surface reaction Al(CH2CHCH2)(C2H5)_ads → Al(CH2CHCH2)_ads + C2H5_ads at the Al/Co-terminated (110) surface of CoAl
functional: optB88-vdW//rev-vdW-DF2
remark: the same calculation in rev-vdW-DF2 missed its lab check
forward activation barrier from the adsorbed reactant: 0.99 eV

the reaction CH3CH(CH3)OH* → CH3CH(CH3)O* + H* on Ru(0001)
functional: RPBE//rev-vdW-DF2
forward activation barrier from the adsorbed reactant: 0.87 eV
transition-state energy referenced to the vapour-phase reactant: 0.84 eV

the reaction SiBrI2* → SiI2* + Br* on Si-terminated C54-TiSi2(111)
functional: RPBE//rev-vdW-DF2
forward activation barrier from the adsorbed reactant: 0.11 eV

CNH2* dissociation into NH2* and C* on the Ru/Si-terminated (110) surface of CsCl-type RuSi
functional: r²SCAN+rVV10//rev-vdW-DF2
remark: the same calculation in rev-vdW-DF2 missed its lab check; the surface itself rearranges
forward activation barrier from the adsorbed reactant: 1.49 eV